DFT results

Crystal; Space group; Case; Functional; Remark; Result
hexagonal Laves phase ScOs₂; -; (11-20) top surface, current in that plane and perpendicular to [0001], single crystal with fully diffuse surfaces; r2SCAN + a Boltzmann size-effect model; "not checked against measurements; its bulk resistivity comes from a calculation that missed its lab check; the mean free path is too short for Boltzmann transport to be reliable"; "resistivity of a 5 nm wide square wire at 295 K 137 micro-ohm cm; resistivity of a 10 nm wide square wire at 295 K 120 micro-ohm cm; resistivity of a 20 nm wide square wire at 295 K 112 micro-ohm cm"
epsilon-Cu3Sn; Pmmn; (010) top surface, current in that plane and perpendicular to [100], single crystal with fully diffuse surfaces, with the a axis shorter than b; r2SCAN + a Boltzmann size-effect model; "not checked against measurements; its bulk resistivity comes from a calculation that missed its lab check"; "resistivity of a 5 nm wide square wire at 295 K 26.8 micro-ohm cm; resistivity of a 10 nm wide square wire at 295 K 17.0 micro-ohm cm; resistivity of a 20 nm wide square wire at 295 K 11.8 micro-ohm cm"
NiZnSb; F4̄3m; averaged over orientations, single crystal with fully diffuse surfaces; PBEsol + a Boltzmann size-effect model; "not checked against measurements; its bulk resistivity comes from a calculation that missed its lab check"; "resistivity of a 5 nm wide square wire at 295 K 26.7 micro-ohm cm; resistivity of a 10 nm wide square wire at 295 K 17.1 micro-ohm cm; resistivity of a 20 nm wide square wire at 295 K 12.2 micro-ohm cm; resistivity of a 50 nm wide square wire at 295 K 9.33 micro-ohm cm"
L12 MgAg3; Pm-3m; (110) top surface, current in that plane and perpendicular to [001], single crystal with fully diffuse surfaces; r2SCAN + a Boltzmann size-effect model; "not checked against measurements; its bulk resistivity comes from a calculation that missed its lab check"; "resistivity of a 5 nm wide square wire at 295 K 17.2 micro-ohm cm; resistivity of a 10 nm wide square wire at 295 K 10.4 micro-ohm cm; resistivity of a 20 nm wide square wire at 295 K 6.81 micro-ohm cm"